Calculated properties

Calculations on monoclinic Al1 As3 Mn3 (P2₁/m, No. 11) with r2SCAN+rVV10 yield a theoretical band gap of 0.00 eV.

With DFT (r2SCAN), we obtain for triclinic Hf3 N5 Sc1 (P-1, No. 2) a theoretical band gap of 1.34 eV.

Calculations on trigonal N4 P2 S1 Si1 (P-3, No. 147) with r2SCAN+rVV10 yield a theoretical band gap of 3.30 eV.

With DFT (r2SCAN), we obtain for monoclinic Eu2 Se5 Y2 (C2/c, No. 15) a theoretical band gap of 0.00 eV.